Mn2PtSn in F-43m, no. 216 by PBEsol+DMFT (remark: not the ground state) => calculated VBM–CBM gap 0.00 eV
KHI2 in I4/mcm, no. 140, +3% biaxial strain in the (001) plane by HSE06 => calculated VBM–CBM gap 4.60 eV
Al5P4Sb in R3m, no. 160 by PBEsol => calculated VBM–CBM gap 0.00 eV
Li6Br2I3Cl in P1, no. 1 by PBEsol => calculated VBM–CBM gap 4.15 eV
Ba4ZrSnO8 in Cmmm, no. 65 by SOGGA11-X => calculated VBM–CBM gap 6.97 eV
Ti2Co3NiAl6 in I4mm, no. 107, at 1.5 GPa by r2SCAN => calculated VBM–CBM gap 0.00 eV
Sn2Si2CGe3 in Amm2, at 4 GPa by HSE06 => calculated VBM–CBM gap 0.00 eV
PdSe2Br6 in P-1, no. 2 by TASK => calculated VBM–CBM gap 1.67 eV
AlBN2 in R3m, no. 160, at 1.5 GPa by TM => calculated VBM–CBM gap 3.13 eV
HfZrZn2 in Fm-3m, no. 225 by revTPSS => calculated VBM–CBM gap 0.00 eV
KGdTe2 in R-3m, +1.6% uniaxial strain along [0001], other dimensions held by r2SCAN+SOC => calculated VBM–CBM gap 0.99 eV
Ta3W2V in P4/mmm, no. 123 by HSE03 => calculated VBM–CBM gap 0.00 eV